{"compound": "Ag4CaBa", "space_group": "Pmmm", "system": "superlattice period 1 + 1", "method": "DFT-r2SCAN", "crystal density [g cm⁻³]": 6.299, "mean distance to the closest neighbouring atom [angstrom]": 2.941, "unit-cell edge length a [angstrom]": 4.056, "b-axis length [angstrom]": 4.786, "cell length c [angstrom]": 8.269, "average distance from Ba to its 12 nearest neighbors [angstrom]": 3.456}
{"compound": "AuPdLi", "space_group": "P-4m2", "system": "superlattice period 2 + 2", "method": "DFT-r2SCAN", "crystal density [g cm⁻³]": 9.555, "mean distance to the closest neighbouring atom [angstrom]": 2.755, "unit-cell edge length a [angstrom]": 5.333, "cell length c [angstrom]": 7.584, "average distance from Pd to its 6 nearest neighbors [angstrom]": 2.651, "average distance from Au to its 6 nearest neighbors [angstrom]": 2.693}